Simulation summary

Q: What does PBEsol on HSE06 geometries give for the (Zr_Hf–C_O) defect complex in monoclinic HfO2 (charge +3, spin 1/2, on the O site with 3 Hf at a mean 2.08 Å, about C1 symmetry, nucleus: Hf with 6 O at 2.03 to 2.28 Å and 1 C at 2.45 Å, 2.45 Å from the atom with the most spin) (remark: the isotropic part lacks core polarization)?
A: The isotropic ¹⁷⁷Hf hyperfine coupling a is 60.2 MHz and the axial ¹⁷⁷Hf hyperfine coupling b (A∥ = a + 2b) is 6.90 MHz.

Q: What does PBEsol on HSE06 geometries give for the (P_Si–B_Si) defect complex in zircon-type HfSiO4 (charge +1, spin 1/2, about Cs symmetry, nucleus: Hf with 8 O at 2.09 to 2.36 Å, 2.36 Å from the atom with the most spin) (remark: the isotropic part lacks core polarization)?
A: The isotropic ¹⁷⁷Hf hyperfine coupling a is -9.34 MHz and the axial ¹⁷⁷Hf hyperfine coupling b (A∥ = a + 2b) is -0.40 MHz.

Task: estimate the HSE06 result for Cr_Hf in ordered Hf0.5Zr0.5O2 in Pc (polar orthorhombic phase, Hf and Zr in alternate (001) planes, charge -2, spin 2, about C1 symmetry, nucleus: Hf with 7 O at 2.04 to 2.29 Å, 3.69 Å from the atom with the most spin) (remark: hardly checked against measurements for such a metal; the isotropic part lacks core polarization).
Answer: isotropic ¹⁷⁷Hf hyperfine coupling a 0.87 MHz and axial ¹⁷⁷Hf hyperfine coupling b (A∥ = a + 2b) 0.08 MHz

Q: What does HSE06 give for Hf on Si's site next to P on Si's site in beta-Si3N4 in P63/m (charge 0, spin 1/2, about C1 symmetry, nucleus: Hf with 5 N at 1.99 to 2.71 Å, part of the defect and with the most spin) (remark: hardly checked against measurements for such a metal; this charge is never the stable one; the orbital term is left out, and may be large; the isotropic part lacks core polarization)?
A: The isotropic ¹⁷⁷Hf hyperfine coupling a is 52.7 MHz and the axial ¹⁷⁷Hf hyperfine coupling b (A∥ = a + 2b) is 16.3 MHz.

Task: estimate the DD-PBE0 on HSE06 geometries result for Hf_Al in theta-Al2O3 (charge 0, spin 1/2, on the Al site with 6 O at a mean 1.93 Å, about Cs symmetry, nucleus: Hf with 6 O at 2.04 to 2.25 Å, part of the defect and with the most spin) (remark: hardly checked against measurements for such a metal; the orbital term is left out, and may be large; the isotropic part lacks core polarization).
Answer: isotropic ¹⁷⁷Hf hyperfine coupling a 224 MHz and axial ¹⁷⁷Hf hyperfine coupling b (A∥ = a + 2b) -11.3 MHz